1. tetragonal LaRu2Ge2 (space group I4/mmm, no. 139), geometry optimized at the r²SCAN level: r2SCAN + SOC + Boltzmann transport with a constant mean free path (remark: the same calculation in r2SCAN missed its lab check; so anisotropic that a polycrystal's value can lie far from the mean) 295 K ordinary Hall coeff. (low field, B along a, − for electrons, + for holes) 2.64 ×10⁻¹⁰ m³/C, initial slope dρ_H/dB of the ordinary Hall resistivity at 295 K for B ∥ c (negative if electron-like) 3.05 ×10⁻¹⁰ m³/C, direction-averaged initial slope dρ_H/dB of the ordinary Hall resistivity at 295 K (negative if electron-like) 2.77 ×10⁻¹⁰ m³/C